{"compound": "Pd7AuAs2", "space_group": "I4/mmm", "method": "linear response in PBEsol", "electron-phonon coupling constant λ": 0.29}
{"compound": "NbS2BrCl", "space_group": "P-1", "method": "r2SCAN+rVV10", "average volume per atom [Å3/atom]": 23.1}
{"compound": "ZnInPSe", "space_group": "R3m", "method": "r2SCAN meta-GGA", "average volume per atom [Å3/atom]": 24.4}
{"compound": "Ba2SrTeO6", "space_group": "R-3", "method": "r2SCAN meta-GGA", "formation energy from the elements [eV per atom]": -2.56}
{"compound": "thorite (ThSiO4)", "method": "the Bethe-Salpeter equation for an X-ray absorption spectrum (on r2SCAN's bands)", "O K-edge XANES first-peak cross section (BSE) [Mb]": 1.29}
{"compound": "Cs2Ti2O5", "space_group": "C2/m", "method": "r2SCAN meta-GGA", "modulus of rigidity (G) [GPa]": 31, "elastic modulus [GPa]": 79}
{"compound": "BaCdO2", "space_group": "Pnma", "method": "r2SCAN meta-GGA", "formation energy from the elements [eV per atom]": -2.06}
{"compound": "Li3PrS3", "space_group": "R-3", "method": "r2SCAN meta-GGA", "modulus of rigidity (G) [GPa]": 29, "elastic modulus [GPa]": 72}
{"compound": "Sr4Nb2O9", "space_group": "P-3c1", "method": "HSE06 hybrid DFT", "computed band gap [eV]": 5.41}
{"compound": "CsO3", "space_group": "P2_1/c", "method": "r2SCAN+U", "bulk modulus [GPa]": 16}
{"compound": "Bi2Ta3S6", "space_group": "P6_3/mcm", "method": "G₀W₀@r2SCAN", "band narrowing at E_F from r2SCAN to G0W0 [%]": 0.00, "occupied quasiparticle bandwidth from one-shot GW on r2SCAN [eV]": 7.41, "quasiparticle residue Z_F at the Fermi surface in G₀W₀ starting from r2SCAN": 0.667}
{"compound": "Zr6CN2", "space_group": "P-31m", "method": "r2SCAN meta-GGA", "remark": "the magnetic order is undecided", "total magnetic moment per atom [μB per atom]": 0.23}
{"compound": "Gd7Ni2Te2", "space_group": "Imm2", "method": "Boltzmann equation in r2SCAN", "remark": "without scattering by electrons or spins; metallic, and in good metals electrons carry most of the heat; the lattice part leaves out scattering by electrons, so may be too high", "κ_L,max/κ_L,min at 300 K (r2SCAN, BTE)": 1.47, "smallest eigenvalue of the κ_L tensor at 300 K (r2SCAN-BTE) [W/(m·K)]": 1.30, "average κ_L at 300 K (BTE, r2SCAN) [W/(m·K)]": 1.53, "direction-averaged κ_L (r2SCAN, 300 K, 20 nm grains) [W/(m·K)]": 0.806}
{"compound": "BaCuSn2(110) surface", "space_group": "Cmcm", "method": "DFT-LDA", "E_surf [J m-2]": 0.73}
{"compound": "Nb8Ru", "space_group": "I4/mmm", "method": "r2SCAN meta-GGA", "spread of the SC gap Δ(k) over the FS (r2SCAN, incl. any SOC correction) [%]": 42, "clean-limit London penetration depth (r2SCAN, with any spin-orbit correction) [nm]": 41, "r2SCAN superconducting coherence length in the clean limit, including any spin-orbit correction [nm]": 83, "λ_ep⟨(ħω)²⟩ in r²SCAN, including any correction for spin–orbit coupling [meV²]": 266, "ω_log (r2SCAN, with any SOC correction) [meV]": 16.5, "thermodynamic critical field μ₀H_c(T = 0 K) [mT]": 73}
{"compound": "CaNiAs2O7", "space_group": "P21/c", "system": "(001) surface", "method": "r2SCAN+U", "E_surf [J m-2]": 0.86}
{"compound": "Ba3(BO3)As", "space_group": "P6_3/mmc", "method": "r2SCAN meta-GGA", "formation energy from the elements [eV per atom]": -2.54}
{"compound": "Hf3ZnO", "space_group": "Cmcm", "method": "r2SCAN+rVV10", "bulk modulus [GPa]": 165}
{"compound": "Ba4Nb2WO12", "space_group": "R-3m", "method": "r2SCANh", "average volume per atom [Å3/atom]": 14.3}
{"compound": "CaZrV2O8", "space_group": "I-4m2", "method": "r2SCAN+rVV10", "bulk modulus [GPa]": 152}
{"compound": "Fe6CoGe", "space_group": "R-3m", "system": "j: 1.1, double counting: fixed, bands: r2scan, kelvin: 600", "method": "r2SCAN+DMFT at 600 K with J = 1.1 eV and a fixed double counting", "sensitivity of the electrical resistivity to a factor-of-ten decrease in the assumed scattering rate [%]": 5, "paramagnetic-state power factor at 600 K from dynamical mean-field theory [μW/(cm K²)]": 0.2, "κ_el (DMFT, PM phase, T = 600 K) [W/(m·K)]": 11.2}
{"compound": "KHoO2", "space_group": "R-3m", "system": "gap: own, wavelength: 589, thickness: 500", "method": "r2SCAN with independent particles and r2SCANh's gap, at 589 nm", "remark": "4f levels left out", "n at 589 nm (for ħω < direct E_g)": 1.84, "Δn at 589 nm (for hν < direct E_g)": 0.077}
{"compound": "ordered CdTe0.8S0.2", "space_group": "R3m", "method": "AMSET without the carriers' screening of phonons (r2SCAN's bands fitted to HSE06's, with spin-orbit coupling)", "POP share of the total hole scattering rate at 600 K (pure crystal) [%]": 92, "thermoelectric power factor (PF) anisotropy ratio, best/worst axis, with hole doping optimized for the best axis (AMSET, T = 600 K)": 3.0, "p-type PF_max (AMSET, best axis, 600 K) [μW/(cm K²)]": 4.9, "σ (p = 10¹⁹ cm⁻³, 600 K, AMSET) [S/cm]": 40, "hole drift mobility μ computed using AMSET at a carrier density of 10¹⁹ cm⁻³ and 600 K [cm²/Vs]": 25}
{"compound": "Ti3TaC4", "space_group": "Pm-3m", "method": "r2SCAN meta-GGA", "signed spin polarisation of the current (majority +, minority −) [%]": 0.00, "ω_p,min over all directions [eV]": 5.21, "plasma frequency maximized over polarization directions [eV]": 5.21, "ρλ [10⁻¹⁶ Ω m²]": 13.2, "product of bulk resistivity and mean free path along the most favourable axis [10⁻¹⁶ Ω m²]": 13.2, "ρλ along the worst axis [10⁻¹⁶ Ω m²]": 13.2}
{"compound": "stannite CuZn2GaSe4", "space_group": "I-42m", "method": "DD-r2SCANH with spin-orbit coupling", "energy by which the lowest direct gap exceeds the band gap with the DD-r2SCANH functional [eV]": 0.00}
{"compound": "Ca2GeS4", "space_group": "Pnma", "method": "r2SCAN meta-GGA", "total magnetic moment per atom [μB per atom]": 0.00}
{"compound": "SrAs3", "space_group": "C2/m", "method": "r2SCAN meta-GGA", "computed band gap [eV]": 0.00}
{"compound": "α-Bi4(P2Se6)3", "method": "HSE06 hybrid DFT", "computed smallest valence-to-conduction band separation at the same k-point [eV]": 1.94}
{"compound": "YIr2B2C", "space_group": "I4/mmm", "method": "G₀W₀@r2SCAN", "inelastic lifetime τ of 2 eV electrons in the G0W0 approximation [fs]": 11.4, "single-shot GW inelastic MFP of excited electrons at 2 eV [nm]": 6.8, "single-shot GW inelastic MFP of excited electrons at 5 eV [nm]": 1.6, "hot-hole lifetime at 2 eV (G0W0) [fs]": 4.1, "hole λ_inel (2 eV, G₀W₀) [nm]": 1.58}
{"compound": "ZnIn2S4", "space_group": "R3m", "method": "r2SCAN+rVV10", "formation energy from the elements [eV per atom]": -0.76}
{"compound": "Mn2Co3Si", "space_group": "P6_3/mmc", "method": "DFT (PBEsol)", "formation energy from the elements [eV per atom]": -0.18}
{"compound": "Sc2O2Se", "space_group": "P6_3/mmc", "method": "HSE06 hybrid DFT", "computed smallest valence-to-conduction band separation at the same k-point [eV]": 2.81}